Computed values

HSE06 with spin–orbit coupling run on Na2TiOS2 [P21/c], holes finished: thermoelectric power at 300 K and a carrier density of 1e+18 cm⁻³ = 678 uV/K, thermoelectric power at 300 K and a carrier density of 1e+19 cm⁻³ = 480 uV/K, thermoelectric power at 300 K and a carrier density of 1e+20 cm⁻³ = 288 uV/K, thermoelectric power at 300 K and a carrier density of 1e+21 cm⁻³ = 122 uV/K
HSE06 with spin–orbit coupling run on Li3BN2 [P21/c], electrons finished: thermoelectric power at 300 K and a carrier density of 1e+18 cm⁻³ = -529 uV/K, thermoelectric power at 300 K and a carrier density of 1e+19 cm⁻³ = -333 uV/K, thermoelectric power at 300 K and a carrier density of 1e+20 cm⁻³ = -150 uV/K, thermoelectric power at 300 K and a carrier density of 1e+21 cm⁻³ = -37 uV/K
r²SCAN with spin–orbit coupling run on Ba1 S5 Sn2 [Pccn], electron carriers finished: thermoelectric power at 300 K and a carrier density of 1e+18 cm⁻³ = -394 uV/K, thermoelectric power at 300 K and a carrier density of 1e+19 cm⁻³ = -209 uV/K, thermoelectric power at 300 K and a carrier density of 1e+20 cm⁻³ = -90 uV/K, thermoelectric power at 300 K and a carrier density of 1e+21 cm⁻³ = -66 uV/K
HSE06 with spin–orbit coupling run on F1 Ir1 S1 [P3m1], electron carriers finished: thermoelectric power at 300 K and a carrier density of 1e+18 cm⁻³ = -625 uV/K, thermoelectric power at 300 K and a carrier density of 1e+19 cm⁻³ = -428 uV/K, thermoelectric power at 300 K and a carrier density of 1e+20 cm⁻³ = -241 uV/K, thermoelectric power at 300 K and a carrier density of 1e+21 cm⁻³ = -106 uV/K
HSE06 with spin–orbit coupling run on Ca3 Ga2 P4 [C2/c], electron carriers finished: thermoelectric power at 300 K and a carrier density of 1e+18 cm⁻³ = -489 uV/K, thermoelectric power at 300 K and a carrier density of 1e+19 cm⁻³ = -300 uV/K, thermoelectric power at 300 K and a carrier density of 1e+20 cm⁻³ = -170 uV/K, thermoelectric power at 300 K and a carrier density of 1e+21 cm⁻³ = -93 uV/K
HSE06 with spin–orbit coupling run on tetragonal strontium magnesium molybdate, free holes finished: thermoelectric power at 300 K and a carrier density of 1e+18 cm⁻³ = 736 uV/K, thermoelectric power at 300 K and a carrier density of 1e+19 cm⁻³ = 537 uV/K, thermoelectric power at 300 K and a carrier density of 1e+20 cm⁻³ = 340 uV/K, thermoelectric power at 300 K and a carrier density of 1e+21 cm⁻³ = 148 uV/K
HSE06 with spin–orbit coupling run on BaIr4S8 [C2/m], electrons finished: thermoelectric power at 300 K and a carrier density of 1e+18 cm⁻³ = -602 uV/K, thermoelectric power at 300 K and a carrier density of 1e+19 cm⁻³ = -404 uV/K, thermoelectric power at 300 K and a carrier density of 1e+20 cm⁻³ = -211 uV/K, thermoelectric power at 300 K and a carrier density of 1e+21 cm⁻³ = -71 uV/K
HSE06 with spin–orbit coupling run on Bi2 O1 S1 Sr5 [P4/mmm], free holes finished: thermoelectric power at 300 K and a carrier density of 1e+18 cm⁻³ = 324 uV/K, thermoelectric power at 300 K and a carrier density of 1e+19 cm⁻³ = 150 uV/K, thermoelectric power at 300 K and a carrier density of 1e+20 cm⁻³ = 32 uV/K
HSE06 with spin–orbit coupling run on cubic inverse perovskite Ca3GeO, free holes finished: thermoelectric power at 300 K and a carrier density of 1e+18 cm⁻³ = 313 uV/K, thermoelectric power at 300 K and a carrier density of 1e+19 cm⁻³ = 144 uV/K, thermoelectric power at 300 K and a carrier density of 1e+20 cm⁻³ = 62 uV/K
r²SCAN with spin–orbit coupling run on scandium chloride (ScCl3) [R-3], free holes finished: thermoelectric power at 300 K and a carrier density of 1e+18 cm⁻³ = 628 uV/K, thermoelectric power at 300 K and a carrier density of 1e+19 cm⁻³ = 430 uV/K, thermoelectric power at 300 K and a carrier density of 1e+20 cm⁻³ = 235 uV/K, thermoelectric power at 300 K and a carrier density of 1e+21 cm⁻³ = 75 uV/K
r²SCAN with spin–orbit coupling run on ordered W0.5Mo0.5S2 [Cmm2], free holes (remark: The undoped crystal's own electrons and holes change the coefficient by 10 μV/K or more up to 10¹⁸ per cm³ at 900 K, and the second set's often at heavier doping and lower temperature too. Those values hang on the gap, and on giving electrons and holes the same relaxation time. r2SCAN usually makes a gap too narrow. HSE06 gives these bands a gap of 1.49 eV) finished: thermoelectric power at 300 K and a carrier density of 1e+18 cm⁻³ = 459 uV/K, thermoelectric power at 300 K and a carrier density of 1e+19 cm⁻³ = 265 uV/K, thermoelectric power at 300 K and a carrier density of 1e+20 cm⁻³ = 100 uV/K, thermoelectric power at 300 K and a carrier density of 1e+21 cm⁻³ = 26 uV/K
HSE06 with spin–orbit coupling run on Ba1 Mg1 O2 [P4/nmm], free holes finished: thermoelectric power at 300 K and a carrier density of 1e+18 cm⁻³ = 776 uV/K, thermoelectric power at 300 K and a carrier density of 1e+19 cm⁻³ = 577 uV/K, thermoelectric power at 300 K and a carrier density of 1e+20 cm⁻³ = 379 uV/K, thermoelectric power at 300 K and a carrier density of 1e+21 cm⁻³ = 180 uV/K
r²SCAN with spin–orbit coupling run on Ba2SrHf2O7 [I4/mmm], electrons finished: thermoelectric power at 300 K and a carrier density of 1e+18 cm⁻³ = -574 uV/K, thermoelectric power at 300 K and a carrier density of 1e+19 cm⁻³ = -380 uV/K, thermoelectric power at 300 K and a carrier density of 1e+20 cm⁻³ = -205 uV/K, thermoelectric power at 300 K and a carrier density of 1e+21 cm⁻³ = -49 uV/K
r²SCAN with spin–orbit coupling run on MgIn2GeN4 [I-42m], electrons finished: thermoelectric power at 300 K and a carrier density of 1e+18 cm⁻³ = -249 uV/K, thermoelectric power at 300 K and a carrier density of 1e+19 cm⁻³ = -91 uV/K, thermoelectric power at 300 K and a carrier density of 1e+20 cm⁻³ = -25 uV/K
HSE06 with spin–orbit coupling run on carlfriesite (CaTe3O8), electron carriers finished: thermoelectric power at 300 K and a carrier density of 1e+18 cm⁻³ = -424 uV/K, thermoelectric power at 300 K and a carrier density of 1e+19 cm⁻³ = -237 uV/K, thermoelectric power at 300 K and a carrier density of 1e+20 cm⁻³ = -123 uV/K, thermoelectric power at 300 K and a carrier density of 1e+21 cm⁻³ = -63 uV/K
r²SCAN with spin–orbit coupling run on high-temperature hexagonal barium aluminate, free holes finished: thermoelectric power at 300 K and a carrier density of 1e+18 cm⁻³ = 780 uV/K, thermoelectric power at 300 K and a carrier density of 1e+19 cm⁻³ = 582 uV/K, thermoelectric power at 300 K and a carrier density of 1e+20 cm⁻³ = 383 uV/K, thermoelectric power at 300 K and a carrier density of 1e+21 cm⁻³ = 186 uV/K
r²SCAN with spin–orbit coupling run on S1 Se1 Si1 [Ima2], electron carriers finished: thermoelectric power at 300 K and a carrier density of 1e+18 cm⁻³ = -522 uV/K, thermoelectric power at 300 K and a carrier density of 1e+19 cm⁻³ = -324 uV/K, thermoelectric power at 300 K and a carrier density of 1e+20 cm⁻³ = -139 uV/K, thermoelectric power at 300 K and a carrier density of 1e+21 cm⁻³ = -35 uV/K
r²SCAN with spin–orbit coupling run on In1 O8 P2 Y1 [I-4m2], electron carriers finished: thermoelectric power at 300 K and a carrier density of 1e+18 cm⁻³ = -414 uV/K, thermoelectric power at 300 K and a carrier density of 1e+19 cm⁻³ = -222 uV/K, thermoelectric power at 300 K and a carrier density of 1e+20 cm⁻³ = -75 uV/K
r²SCAN with spin–orbit coupling run on Tl2C2O4 [P21/c], holes finished: thermoelectric power at 300 K and a carrier density of 1e+18 cm⁻³ = 660 uV/K, thermoelectric power at 300 K and a carrier density of 1e+19 cm⁻³ = 462 uV/K, thermoelectric power at 300 K and a carrier density of 1e+20 cm⁻³ = 274 uV/K, thermoelectric power at 300 K and a carrier density of 1e+21 cm⁻³ = 122 uV/K
HSE06 with spin–orbit coupling run on AlB2-type magnesium diboride [P6/mmm], free holes finished: thermoelectric power at 300 K and a carrier density of 1e+18 cm⁻³ = 3 uV/K, thermoelectric power at 300 K and a carrier density of 1e+19 cm⁻³ = 3 uV/K, thermoelectric power at 300 K and a carrier density of 1e+20 cm⁻³ = 3 uV/K, thermoelectric power at 300 K and a carrier density of 1e+21 cm⁻³ = 3 uV/K
HSE06 with spin–orbit coupling run on Li1 Mg1 O4 V1 [Cmcm], electron carriers finished: thermoelectric power at 300 K and a carrier density of 1e+18 cm⁻³ = -694 uV/K, thermoelectric power at 300 K and a carrier density of 1e+19 cm⁻³ = -496 uV/K, thermoelectric power at 300 K and a carrier density of 1e+20 cm⁻³ = -301 uV/K, thermoelectric power at 300 K and a carrier density of 1e+21 cm⁻³ = -136 uV/K
r²SCAN with spin–orbit coupling run on Cd1 K1 N3 O6 [R3], free holes finished: thermoelectric power at 300 K and a carrier density of 1e+18 cm⁻³ = 720 uV/K, thermoelectric power at 300 K and a carrier density of 1e+19 cm⁻³ = 522 uV/K, thermoelectric power at 300 K and a carrier density of 1e+20 cm⁻³ = 323 uV/K, thermoelectric power at 300 K and a carrier density of 1e+21 cm⁻³ = 126 uV/K
r²SCAN with spin–orbit coupling run on Ba2GeO2S2 [P21/m], holes finished: thermoelectric power at 300 K and a carrier density of 1e+18 cm⁻³ = 632 uV/K, thermoelectric power at 300 K and a carrier density of 1e+19 cm⁻³ = 434 uV/K, thermoelectric power at 300 K and a carrier density of 1e+20 cm⁻³ = 237 uV/K, thermoelectric power at 300 K and a carrier density of 1e+21 cm⁻³ = 53 uV/K
r²SCAN with spin–orbit coupling run on W3MoS8 [P-6m2], holes (remark: The undoped crystal's own electrons and holes change the coefficient by 10 μV/K or more up to 10¹⁸ per cm³ at 900 K, and the second set's often at heavier doping and lower temperature too. Those values hang on the gap, and on giving electrons and holes the same relaxation time. r2SCAN usually makes a gap too narrow) finished: thermoelectric power at 300 K and a carrier density of 1e+18 cm⁻³ = 441 uV/K, thermoelectric power at 300 K and a carrier density of 1e+19 cm⁻³ = 246 uV/K, thermoelectric power at 300 K and a carrier density of 1e+20 cm⁻³ = 89 uV/K, thermoelectric power at 300 K and a carrier density of 1e+21 cm⁻³ = 41 uV/K